DFT results

Within ωB97M-V//ωB97X-D3(BJ), gaseous SnMeBr2 (name: dibromo(methyl)tin) is found to have a cation energy change on optimisation from the neutral molecule's geometry of -0.95 eV and an anion relaxation energy (E_relaxed − E_neutral geometry) of -0.69 eV.